Simulation summary

## film of Pt$_{2}$Te$_{3}$(0001) (R$\bar{3}$m) on CuAlO$_{2}$(01$\bar{1}$2) (R$\bar{3}$m)
r²SCAN+rVV10 with HSE06 band edges results
remark: this method failed a lab check: a barrier's change between two metals on one substrate
n-SBH: 2.13 eV
p-SBH: 1.37 eV

## film of HfB$_{2}$(10$\bar{1}$1) (P6/mmm) on In$_{5}$Cl$_{9}$(10$\bar{1}$1) (R$\bar{3}$c)
r²SCAN+rVV10 with HSE06 band edges results
remark: this method failed a lab check: a barrier's change between two metals on one substrate
n-SBH: 1.17 eV
p-SBH: 2.51 eV

## film of Mg(10$\bar{1}$0) (P6$_{3}$/mmc) on Dy$_{2}$O$_{3}$(110) (Ia$\bar{3}$)
r²SCAN+rVV10 with HSE06 band edges results
remark: this method failed a lab check: a barrier's change between two metals on one substrate; 4f levels left out
n-SBH: 1.05 eV
p-SBH: 4.44 eV

## TaNi$_{2}$Ga/Si(001) metal-semiconductor junction
r²SCAN with HSE06 band edges results
remark: this method failed its lab check
n-SBH: 0.52 eV
p-SBH: 0.60 eV

## monolayer PtTe$_{2}$ contacted by TiTe$_{2}$
r²SCAN+rVV10 with HSE06 band edges results
remark: this method failed a lab check: a barrier's change between two contacts, against spectra
n-SBH: 0.829 eV
p-SBH: -0.178 eV

## EuSi$_{2}$/ZnSe(001) metal-semiconductor junction
r²SCAN with HSE06 band edges results
remark: this method failed a lab check: a barrier's change between two contacts on one III–V crystal; this method failed a lab check: a barrier's change between two nitrides or other such compounds on Si or Ge
n-SBH: 0.39 eV
p-SBH: 1.90 eV

## Cu(001) on SrSnO3(001) (orthorhombic perovskite structure)
r²SCAN+rVV10 with HSE06 band edges results
n-SBH: 0.48 eV

## TiO2-terminated BaTiO$_{3}$(001)/Pt(001) interface
r²SCAN+rVV10 with HSE06 band edges results
n-SBH: 0.41 eV

## ScB$_{12}$/Si(001) metal-semiconductor junction
r²SCAN with HSE06 band edges results
remark: this method failed its lab check
n-SBH: 0.17 eV
p-SBH: 0.95 eV

## ScFe$_{2}$/GaN(000$\bar{1}$) metal-semiconductor junction
r²SCAN with HSE06 band edges results
remark: this method failed its lab check
n-SBH: 0.34 eV
p-SBH: 2.81 eV

## film of NbN(10$\bar{1}$0) (P$\bar{6}$m2) on BaPbO$_{3}$(121) (Imma)
r²SCAN+rVV10 with HSE06 band edges results
remark: this method failed a lab check: a barrier's change between two metals on one substrate
n-SBH: -1.30 eV
p-SBH: 1.82 eV

## Mg/GaAs(001) metal-semiconductor junction
r²SCAN with HSE06 band edges results
remark: this method failed a lab check: a barrier's change between two contacts on one III–V crystal; this method failed a lab check: a barrier's change between two nitrides or other such compounds on Si or Ge
n-SBH: 0.35 eV
p-SBH: 0.87 eV
measured: Mg on GaAs: Schottky barrier for electrons 0.66 eV (single crystal, (100) face, n-type, clean surface, C/V), Schottky barrier for holes 0.55 eV (single crystal, (100) face, p-type, I-V)